Calculations on Pt3Gd5 [P63/mcm, #193] with r2SCAN yield an E_form of -0.98 eV atom⁻¹. With r2SCAN+rVV10, we obtain for RaSeS [P21/m, #11] an E_form of -1.55 eV atom⁻¹. With r2SCAN+rVV10, we obtain for RuLaGe3 [I4mm, #107] an E_form of -0.68 eV atom⁻¹. With r2SCAN+rVV10, we obtain for RuSr2Si [P4/nmm, #129] an E_form of -0.45 eV atom⁻¹.